{"formula": "HfSnPtSe6", "case": "nanosheet", "xc": "HSE", "calculated widest gap near the Fermi level [eV]": 1.602, "calculated gap between filled and empty levels [eV]": 1.602}
{"formula": "In2AlPSb2", "sg": "P3m1", "xc": "r²SCANh", "calculated widest gap near the Fermi level [eV]": 0.252, "calculated gap between filled and empty levels [eV]": 0.252}